DFT results

With r2SCAN+SOC, we obtain for Sn3ZnS4 (R-3m) (remark: doubtful: it includes the strain energy of another functional's geometry) a formation enthalpy of -0.4 eV atom⁻¹.
With GGA-PBEsol, we obtain for cubic Cl6 Cs2 Rh1 Tl1 (Fm-3m) a computed direct band gap of 1.519 eV.
Calculations on tetragonal As1 S4 Sc1 (I-4) with LDA yield a formation enthalpy of -0.7 eV atom⁻¹.
Calculations on monoclinic Al1 As4 B1 Ga4 Sb2 (Cm) with HSE06 (remark: doubtful: it includes the strain energy of another functional's geometry) yield a formation enthalpy of -0.3 eV atom⁻¹.